crystal	space group	theory	result	lab value
MgRh2Zn	No. 225	r²SCAN	density 8.80 g cm⁻³; signed distance to the hull of all other phases (positive above) 7 meV/atom; cohesive energy of the solid 3.97 eV per atom; DOS(E_F) 0.48 per eV per atom	-
KOCN	No. 38	GGA-PBEsol	density 1.74 g cm⁻³	-
ZrAu2	I4/mmm	r²SCAN	density 14.31 g cm⁻³; cohesive energy of the solid 4.82 eV per atom; DOS(E_F) 0.338 per eV per atom	-
HfTaAlC	No. 187	r²SCAN	density 10.85 g cm⁻³; signed distance to the hull of all other phases (positive above) 33 meV/atom; cohesive energy of the solid 7.07 eV per atom; DOS(E_F) 0.33 per eV per atom	-
SrGe3	No. 221	GGA-PBEsol	density 5.95 g cm⁻³; DOS(E_F) 0.17 per eV per atom	-
OsIr3PtBe3	No. 99	GGA-PBEsol	density 17.72 g cm⁻³; DOS(E_F) 0.30 per eV per atom	-
LiAlH4	No. 65	r²SCAN	density 1.22 g cm⁻³; signed distance to the hull of all other phases (positive above) 9 meV/atom; cohesive energy of the solid 2.64 eV per atom	LiAlH4 (P21/c): cohesive energy 1472.7 kJ/mol (298.15 K, atomisation enthalpy at 298 K); LiAlH4 (monoclinic, P21/c): density 0.92 g/cm³ (298 K)
Ca2NiCd	No. 63	r²SCAN	density 4.00 g cm⁻³; signed distance to the hull of all other phases (positive above) 61 meV/atom; cohesive energy of the solid 2.66 eV per atom; DOS(E_F) 0.73 per eV per atom	-
NaZr2N3	Immm	r²SCAN	density 5.57 g cm⁻³; signed distance to the hull of all other phases (positive above) 34 meV/atom; cohesive energy of the solid 6.04 eV per atom	-
K2CuBi	No. 38	r2SCAN+rVV10	density 4.39 g cm⁻³; cohesive energy of the solid 2.42 eV per atom	-
Ti2N2IBr	No. 63	r2SCAN+D4	density 4.53 g cm⁻³; signed distance to the hull of all other phases (positive above) 10 meV/atom	-
Ba2Ca(BO3)2	No. 166	r²SCAN	density 4.72 g cm⁻³; signed distance to the hull of all other phases (positive above) 5 meV/atom; cohesive energy of the solid 6.33 eV per atom	-
LiTcB4	No. 71	r²SCAN	density 5.06 g cm⁻³; signed distance to the hull of all other phases (positive above) 89 meV/atom; cohesive energy of the solid 5.70 eV per atom; DOS(E_F) 0.14 per eV per atom	-
Lu2PtO4	No. 64	r²SCAN	density 11.41 g cm⁻³; signed distance to the hull of all other phases (positive above) 74 meV/atom; cohesive energy of the solid 6.54 eV per atom	-
KReO4	No. 11	r²SCAN	density 4.49 g cm⁻³; cohesive energy of the solid 5.31 eV per atom	KReO4 (tetragonal, I41/a): density 4.68 g/cm³
LiCu4Al	No. 216	GGA-PBEsol	density 6.19 g cm⁻³; DOS(E_F) 0.43 per eV per atom	-
Y2MgGe2	No. 127	r²SCAN	density 5.16 g cm⁻³; signed distance to the hull of all other phases (positive above) -24 meV/atom; cohesive energy of the solid 4.43 eV per atom; DOS(E_F) 0.25 per eV per atom	-
Y2CO	No. 166	r²SCAN	density 5.57 g cm⁻³; signed distance to the hull of all other phases (positive above) 8 meV/atom; cohesive energy of the solid 6.62 eV per atom; DOS(E_F) 0.02 per eV per atom	-
wurtzite-derived Mg2SbN3	-	r2SCAN+rVV10	density 4.38 g cm⁻³; signed distance to the hull of all other phases (positive above) -32 meV/atom; cohesive energy of the solid 4.05 eV per atom	-
Li2Mg2In	No. 166	GGA-PBEsol	density 2.95 g cm⁻³; DOS(E_F) 0.23 per eV per atom	-
CaCl2	Pa-3	r2SCAN+rVV10	density 2.41 g cm⁻³; signed distance to the hull of all other phases (positive above) 19 meV/atom; cohesive energy of the solid 4.40 eV per atom	CaCl2 (Pnnm): cohesive energy 296.2 kcal/mol (298 K); CaCl2 (hydrophilite, Pnnm): density 2.152 g/cm³ (given as specific gravity)
CaTeI	No. 129	r2SCAN+rVV10	density 5.09 g cm⁻³; cohesive energy of the solid 3.48 eV per atom; DOS(E_F) 0.139 per eV per atom	-
Y3Mg4Ru2	No. 139	GGA-PBEsol	density 4.71 g cm⁻³; DOS(E_F) 0.53 per eV per atom	-
CsCuO	No. 63	r²SCAN	density 4.51 g cm⁻³; signed distance to the hull of all other phases (positive above) -59 meV/atom; cohesive energy of the solid 3.54 eV per atom	-
CsErZnTe3	No. 63	r²SCAN	density 5.70 g cm⁻³; signed distance to the hull of all other phases (positive above) -26 meV/atom	density 5.916 g/cm³ (orthorhombic, 153 K, calculated from X-ray cell)
Ca2(NO3)(OH)3	P-62m	r²SCAN	density 2.77 g cm⁻³; signed distance to the hull of all other phases (positive above) -5 meV/atom; cohesive energy of the solid 4.44 eV per atom	-
AlSn2TaO8	P2	r²SCAN	density 7.24 g cm⁻³; signed distance to the hull of all other phases (positive above) 46 meV/atom; cohesive energy of the solid 5.89 eV per atom	-
WB2	No. 59	r²SCAN	density 11.92 g cm⁻³; signed distance to the hull of all other phases (positive above) 14 meV/atom; DOS(E_F) 0.13 per eV per atom	WB2 (hexagonal): density 12.75 g/cm³
hexagonal Rb3Bi	P63/mmc	r2SCAN+rVV10	density 3.84 g cm⁻³; signed distance to the hull of all other phases (positive above) -96 meV/atom; cohesive energy of the solid 1.74 eV per atom	Rb3Bi (cubic): density 4.27 g/cm³ (X-ray density)
Li3RhAl2	No. 123	r²SCAN	density 3.08 g cm⁻³; cohesive energy of the solid 3.30 eV per atom; DOS(E_F) 0.436 per eV per atom	-
NbCrP	Pnma	GGA-PBEsol	density 7.37 g cm⁻³; DOS(E_F) 0.91 per eV per atom	-
PaWBeB	No. 19	r²SCAN	density 12.90 g cm⁻³; signed distance to the hull of all other phases (positive above) 219 meV/atom; cohesive energy of the solid 6.24 eV per atom; DOS(E_F) 0.68 per eV per atom	-